Computed values

compound	functional	mean density of states in a window of roughly ±0.4 eV centred on EF [states/eV per atom]
AlB2-type ZrB2	TPSS	0.103